Simulation summary

Ba₃MoO₉W (R3c) by GAM (remark: doubtful: it includes the strain energy of another functional's geometry) -> E_f -2.23 eV per atom
Cd₃Se₂Te (Fdd2), P-on-Se substitution (site 2 of 3), 1 in 8 by LAK (remark: doubtful: it includes the strain energy of another functional's geometry) -> ΔE_sub 2.30 eV
F₂O₃Sr₄ (C2/m), (010) surface, 3.6 Å film by HSE -> calculated band gap 3.06 eV
Br₆CoCs₂Sc (P3̄m1), (101̄0) surface, 19.7 Å film by GGA-PBEsol -> surface energy γ 0.10 J m-2
RuRh5Al6 (Immm), Ge substituting for Al (next to 6 Rh and 2 Ru), 1 in 12 by r2SCAN+SOC (remark: doubtful) -> ΔE_sub 1.73 eV
InKS (Cmcm), As-on-S substitution, 1 in 12 by MACE-MPA-0+D3(BJ) (machine-learned potential) -> ΔE_sub 2.12 eV
L10 PtV, (110) surface, 5.7 Å film by WC (remark: doubtful: it includes the strain energy of another functional's geometry) -> surface energy γ 2.93 J m-2
CsScS2 (R3m), (11-20) surface, 5.7 Å film by HSE -> average distance from each atom to its closest neighbor 2.692 Å, distance between the top and bottom atomic planes of the slab 5.388 Å, minimum interatomic distance 2.401 Å